DFT results

two-atom system of uncharged Cs and La in free space, vs. E<sub>cm</sub>, classical scattering on the repulsive part of V(r), lowest state found by scalar-relativistic PBE0 (remark: not checked against measurements) => transport cross section at 100 eV 6.87 Å², transport cross section at 300 eV 4.13 Å², transport cross section at 1000 eV 2.19 Å², transport cross section at 3000 eV 1.15 Å²